Task: estimate the r²SCAN result for Pt at the coincidence heterointerface formed by Ta-terminated trigonal Ta2N(0001) and Cu(111) (most favorable segregation site, 1 solute per 0.72 nm², supercell with 13:9 surface cells, rotation angle 13.9°, in-plane strains in Ta2N of -1.2% and -1.2%) (remark: an idealized interface, with no sites tried inside the Ta2N).
Answer: nearest Cu neighbor distance of the Pt solute 2.48 Å, nearest Ta neighbor distance of the Pt solute 2.65 Å, Pt solute charge from Bader analysis -1.09 e and Voronoi polyhedral volume of the Pt solute atom 13.3 Å^3

Task: estimate the r²SCAN result for the O atom (of those within 4 Å) whose 1s level changes most at interstitial H (charge -1) in amorphous indium gallium zinc oxide with an atomic ratio of In:Ga:Zn = 3:1:1 (remark: such values missed their lab check; a learned potential made the glass; some sites aren't minima in HSE06; some sites include a lasting rearrangement of the glass; most sites probably have a lower form).
Answer: mean absolute ¹⁷O NQCC (C_Q) for the 3 sites with a first coordination shell of 3 In and 1 Zn 3.69 MHz, average of abs(C_Q) for oxygen-17 over the 5 sites where it is bound to 4 In 2.60 MHz, mean absolute ¹⁷O NQCC (C_Q) for the 3 sites with a first coordination shell of 1 In and 2 Ga 4.56 MHz and average absolute quadrupolar coupling constant C_Q of O-17, 3 sites bonded to 1 In, 1 Ga and 1 Zn 4.47 MHz

Task: estimate the r²SCAN result for Mo substituting for Co at the Σ5 (310)[001] symmetric tilt grain boundary in fluorite CoSi2 (Co substitutional site, 1.8 Å off the boundary plane, 1 solute/0.89 nm²) (remark: not checked against measurements; a lower, rearranged form isn't counted).
Answer: segregation energy from its most stable form, off the lattice sites beside an empty Co site, in bulk CoSi2 (negative if bound) -1.14 eV

Q: What does rev-vdW-DF2 give for Ir(cod)Cp adsorbed on Ir(211) precovered with 1.6 (Cp) per nm² (1.82 nm² cell, cod: 1,5-cyclooctadiene)?
A: The sum of net atomic Bader charges over the adsorbate is 0.06 e, the adsorbate-induced work function change is -0.36 eV and the highest harmonic vibrational frequency of the adsorbate is 3102 cm-1.

Task: estimate the r²SCAN on r²SCAN+rVV10 geometries result for a C atom (bonded to O and Cr; one of 3 alike) of intact adsorbed Cr(CO)6 on Ru(0001) with one hcp-bound O atom per four top-layer Ru atoms (2×2 periodicity) (adsorbed at a surface density of 0.99 × 10¹⁴ per cm²) (remark: at best metastable, as a reacted form is lower).
Answer: Bader atomic charge q(C) in the electronic ground state 1.00 e, atoms-in-molecules (AIM) charge on C with the core vacancy present and its charge counted 0.36 e and core-hole-induced increase in the adsorbate's Bader electron count (overestimates CT) 0.94

Task: estimate the PBEsol ΔSCF on r²SCAN+rVV10 geometries result for a C atom (in a molecule with no bond to the surface; bonded to 4 C) of intact adsorbed tBuCOOH on hydroxylated α-Al2O3(0001) surface with 15.3 bridging OH groups per nm² (adsorbed at a surface density of 0.73 × 10¹⁴ per cm²) (remark: not checked against measurements).
Answer: core-level C 1s binding-energy shift (relative to C bonded to 4 C in gaseous tBuCOOH) -1.16 eV

Q: What does r²SCAN ΔSCF on r²SCAN+rVV10 geometries give for a C atom (bonded to 3 H and Si; one of 3 alike) of intact adsorbed SiHMe3 on fluorinated monoclinic HfO2(-111) surface (18.3 F/nm²) (adsorbed at a surface density of 0.76 × 10¹⁴ per cm²) (remark: its lab check passed, but had no case like this; the surface is metastable, as it has a lower form; a bond of the surface opens)?
A: The C 1s binding energy (referenced to the vacuum level of the adsorbate-free surface, calibrated to one measured line) is 289.81 eV.

Task: estimate the HSE06 result for the (Al_{Ge}–Si_{Ge}) defect complex in quartz-type GeO2 (charge 0, spin 1/2, about C1 symmetry, nucleus: O with 1 Si at 1.60 Å and 1 Al at 1.70 Å, 2.72 Å from the atom with the most spin) (remark: HSE06, which gave the structure, may spread the hole too far).
Answer: oxygen-17 hyperfine interaction tensor eigenvalue closest to zero 4.87 MHz, ¹⁷O principal hyperfine coupling constant (middle by magnitude) 5.13 MHz, oxygen-17 hyperfine interaction tensor eigenvalue farthest from zero -15.7 MHz and A_iso^core(¹⁷O) 5.61 MHz

Q: What does HSE06 give for an O_{i} center in gallium aluminum phosphide GaAl3P4 (P-43m) (chemically ordered alloy)?
A: The nearest-neighbor O-P distance (charge state 0) is 1.60 Å and the nearest-neighbor O-Al distance (charge state -2) is 1.84 Å.

Q: What does LAK ΔSCF on r²SCAN geometries give for an In atom (neighbours O at 2.14, 2.17, 2.23, 2.31 and 2.34 Å; H at 1.81 Å; nearest metal Zn at 2.75 Å; 1.81 Å from the defect) at interstitial H (charge -1; as H on metal; nearest metals In at 1.8 Å, Zn at 1.8 Å, Zn at 2.8 Å, Zn at 2.9 Å and Zn at 3.0 Å) in a-In-Zn-O (cation ratio In:Zn = 1:5) (remark: not checked against measurements; a learned potential made the glass; usually not the lowest form at this charge; without the cell's charged background, about 0.2 eV higher per unit of positive charge)?
A: The E_B(In 3d) − ⟨E_B(In 3d, defect-free film)⟩ is -0.46 eV.

Task: estimate the r²SCAN ΔSCF result for the (Al_{Sc}–H_{i}) defect complex in cubic Sc2O3 (charge +1, on the Sc site with 6 O at 2.12 Å, atom: Al with 6 O at 1.88 to 2.06 Å, part of the defect) (remark: such values missed their lab check, which had only other elements).
Answer: Al 2p core-level binding energy shift relative to substitutional Al on the Sc site in charge state 0 0.32 eV, initial-state term of ΔE_B(Al 2p) (reference: Al on the Sc site, defect charge 0) 0.30 eV and final-state contribution to the Al 2p core-level shift relative to Al on the Sc site in charge state 0 0.02 eV

Task: estimate the HSE06-D3(BJ)//r²SCAN+rVV10 result for the etch step *Al + *OH + HCl(g) + H2O(g) → *Al-Cl + H2O(g) + H2O(g) (HCl turning OH into H2O, with H2O as the proton's relay) on AlN(10-10), with one OH on each top Al and one H on each top N (0.93 nm² cell) (remark: the saddle covers only a later part of the step; the surface is metastable, as it has a lower form).
Answer: calculated energy gap E_g of the thin slab with its surface states at the transition state 5.83 eV

Task: estimate the r²SCAN result for a Hf_{Mo} center in molybdenum silicide MoSi2 (I4/mmm).
Answer: Bader charge on Hf 1.19 e, magnetic moment on the Hf atom 0 μB, defect relaxation volume 6.7 Å^3, shortest hafnium-silicon distance 2.63 Å and shortest hafnium-molybdenum distance 3.22 Å

Task: estimate the r²SCAN result for W replacing Si at an edge-type threading dislocation with an a-type Burgers vector in SiC (P6_3mc) (4H form, slip vector 1/3⟨11-20⟩ on (1-100), line sense along [0001], best core structure found by energy, defect repeat distance along the line 10.1 Å).
Answer: shortest interatomic distance from W in the bulk crystal (charge state +1) 1.98 Å, Löwdin partial charge of W in the bulk for the +1 charge state 1.18 e and m_Hirshfeld(W) in the bulk, q = +1 0.67 μB

Q: What does RPBE//rev-vdW-DF2 give for the reaction Ru(EtCp)2* → Ru(EtCp)* + (EtCp)* on Al-terminated RuAl(100) precovered with 14.9 Al per nm² (A = 1.61 nm²) (remark: the barrier may be too high, as the path starts above the reactants' lowest state; the layer is metastable; the path may rise further; only an estimate, as no saddle converged)?
A: The apparent activation energy relative to the gas-phase reactant is 2.92 eV.

Task: estimate the G0W0 from r²SCAN + r²SCAN relaxation energies result for Cu incorporated on the Dy sublattice in Dy$_2$O$_3$ (dysprosium sesquioxide) (Ia$\bar{3}$) (on the 8a site with 6 O neighbours at a mean 2.28 Å) (remark: less sure for a partly filled d or f shell; the carriers may be the host's own; a charge may not be stable; the host's gap may be too narrow; a doubtful quasiparticle; not converged with the cell's size; not checked against measurements).
Answer: ε(2+/+) − E_v 0.52 eV

Task: estimate the r²SCAN ΔSCF result for the nearest metal to an H on metal at an O vacancy holding one H (charge +1) in a-In-Ga-O (cation ratio In:Ga = 3:1) (remark: not checked against measurements; a learned potential made the glass; some sites include a lasting rearrangement of the glass).
Answer: 1-standard-deviation spread of the In 3d XPS chemical shift over the 14 sites at which that atom is indium 0.18 eV

Task: estimate the r²SCAN on HSE06 geometries result for the (Hf_{Si}–O_{i}) defect complex in alpha-quartz SiO2 (P3_221) (charge +2, spin 1, about C1 symmetry, nucleus: O with 1 O at 1.22 Å and 1 Si at 1.90 Å, 1.22 Å from the atom with the most spin).
Answer: electric quadrupole interaction constant eQV_zz/h of O-17 -10.2 MHz and net spin within the atom's Voronoi cell 0.696 electrons

Q: What does r²SCAN give for a Zn atom (bonded to 3 O and 1 H; to 4 O without the defect; 1.92 Å from the defect) at an O vacancy holding two H (charge 0; as two H on metals; the missing O was bonded to 4 Zn; nearest metals Zn at 1.6 Å, Zn at 2.1 Å, Zn at 2.1 Å, Zn at 2.7 Å and Zn at 3.5 Å) in amorphous Ga-Zn oxide (Ga:Zn = 1:5) (remark: such values missed their lab check; a learned potential made the glass; includes a lasting rearrangement of the glass)?
A: The nuclear quadrupole coupling constant C_Q of ⁶⁷Zn is 21.3 MHz and the quadrupolar asymmetry is 0.65.

Task: estimate the HSE06+D3(BJ)//r²SCAN+rVV10 result for an isolated Mn atom on a single MoSe2 layer (adsorbed without reacting with the surface) (remark: the same calculation in r2SCAN+rVV10 missed its lab check).
Answer: adsorption energy relative to the isolated gas-phase atom (positive = exothermic) 0.80 eV

Task: estimate the HSE06 on r²SCAN geometries result for a Ga atom (bonded to 5 O at 1.86 to 2.10 Å) in a-In-Ga-O (cation ratio In:Ga = 1:5) (pristine, quenched model 5) (remark: such values missed their lab check; a learned potential made the glass).
Answer: ⁷¹Ga quadrupolar coupling constant C_Q -13.6 MHz

Task: estimate the optB88-vdW on rev-vdW-DF2 geometries result for an ordered monolayer of the thiol C10H5F17S (R-SH → RS* + H*, R = 1H,1H,2H,2H-perfluorodecyl, H* on a surface anion) on bare tetragonal SrTiO3(001), SrO-ended (remark: this kind of calculation missed its lab check).
Answer: packing density with the lowest energy per molecule among 1.65, 2.2 and 3.3 1.65 molecules/nm²

Q: What does r²SCAN molecular dynamics give for one impact of a neutral 50 eV Ar atom on bare Mo(110) (incident along the normal, aimed at a point 0.1 Å from the highest Mo atom, on a line that passes 0.10 Å from Mo at the top and 1.47 Å from Mo 2.1 Å below the top, slab at 0 K) (remark: one trajectory, not a mean)?
A: The Ar projectile depth at deepest penetration (from the topmost host atom, positive downward) is -1.20 Å, the minimum projectile–Mo separation during the impact is 1.34 Å and the maximum recoil energy of any Mo target atom is 34.86 eV.

Q: What does binary-encounter-Bethe (BEB) theory on G0W0 levels//ωB97X-D3(BJ) give for gaseous GeMe3(SiCl3) (name: trimethyl(trichlorosilyl)germane) (remark: not checked against measurements)?
A: The total cross section for ionization by electron impact at 10 eV is 0.0135 Å², the total cross section for ionization by electron impact at 12 eV is 0.626 Å², the total cross section for ionization by electron impact at 15 eV is 3.55 Å², the total cross section for ionization by electron impact at 20 eV is 10.1 Å², the total cross section for ionization by electron impact at 30 eV is 18.9 Å² and the total cross section for ionization by electron impact at 50 eV is 25.4 Å².

Task: estimate the ωB97M-V/SMD//B3LYP-D4 result for Hf-O bond breaking by HF2⁻(aq) in HfO2 modeled as a Hf(OH)3-OHf(OH)3 cluster (microsolvated by 6 extra waters, 1 mol/L etchant, metal binds the entering ligand first) (remark: this method missed its lab check; includes the metal's uptake of water; the metal may hold too few waters; forms with a further bridge, which can be much lower, were left out).
Answer: electronic energy of the post-reactive complex measured from the reactants at infinite separation -244.1 kJ/mol

Task: estimate the PBE0-D3(BJ)/SMD//B3LYP-D4 result for the aqueous-phase reaction SiF3-SiF3 + OH⁻ (Si–Si cleavage, Si cluster model) (1 M etchant, 3 more waters treated explicitly, associative channel) (remark: this method missed its lab check; the change with temperature is unreliable).
Answer: log10 of the Eyring rate constant per bond (s⁻¹) at 80 °C and 1 M etchant 4.4

Task: estimate the ωB97M(2) with measured sublimation enthalpies result for the reaction Ni(CH2CHCH2)Cp(g) + 16 H2O(g) → Ni(s) + 8 CO2(g) + 21 H2(g) (remark: the same calculation in ωB97M-V missed its lab check).
Answer: Δ_rH(298 K) 6.18 eV

Task: estimate the HSE06 + one-dimensional multiphonon theory result for S on O's site next to a vacancy of O in β-Ga2O3 (C2/m) (on the O site with 3 Ga neighbours at a mean 1.91 Å and the O site with 4 Ga neighbours at a mean 2.01 Å, net spin 0 μB at charge +2 and 1 μB at charge +1, in a metastable form at charge +1) (remark: one charge is never the lowest (negative U); from an extrapolated curve; such values missed their lab check badly, and real capture can be far faster).
Answer: direct NMP electron capture cross section, 150 K, charge state +2 9.3e-15 cm²

Task: estimate the LAK on r²SCAN geometries result for a Ga atom (bonded to 5 O; to 4 O without the defect; 3.58 Å from the defect) at an O vacancy (charge 0; the missing O was bonded to 1 In, 1 Ga and 1 Zn; nearest metals Ga at 1.5 Å, In at 1.6 Å, Zn at 2.2 Å, Ga at 3.3 Å and Ga at 3.6 Å) in amorphous In-Ga-Zn oxide (In:Ga:Zn = 1:4:1) (remark: such values missed their lab check; a learned potential made the glass).
Answer: ⁷¹Ga quadrupolar coupling constant C_Q -22.6 MHz

Task: estimate the rev-vdW-DF2 result for PtSSe (S/Pt/Se, bottom to top) atop monolayer PtS2, AbC BaC stacking (site letters run upward, cations lowercase and anions uppercase, layers constrained to equal in-plane lattice constants) (remark: not checked against measurements).
Answer: electrostatic potential step Δφ across the slab (vacuum above minus below) 587.1 mV, rigid-layer shear (C) mode frequency 19.8 cm-1 and interlayer breathing mode frequency in the rigid-layer approximation 30.3 cm-1

Task: estimate the PBE0-D3(BJ)/SMD//B3LYP-D4 result for Si–P bond cleavage of the Si(OH)3–PH2 cluster (P-doped Si model) by OH⁻ in water (1 M etchant, 3 more waters treated explicitly, associative channel) (remark: this method missed its lab check).
Answer: Gibbs free energy of activation ΔG‡ at 25 °C for the greatest climb from the reactants or any previously reached minimum 59.4 kJ/mol and log10 of the Eyring rate constant per bond (s⁻¹) at 25 °C and 1 M etchant 2.4

Task: estimate the ωB97M-V/SMD//B3LYP-D4 result for the aqueous oxidation of the Ge-Ge bond of Ge(OGeH3)(GeH3)2-GeH3 (a cluster model of germanium under its native oxide) by peracetic acid (3 additional explicit water molecules, 1 M etchant, stepwise oxidation) (remark: this method missed its lab check; probably too high, as this functional overestimates saddles with a long O-O bond).
Answer: G(TS2) − G(separated reactants) for Ge–O bond making, Ge–Ge and O–O bond breaking and H transfer at 25 °C 103.5 kJ/mol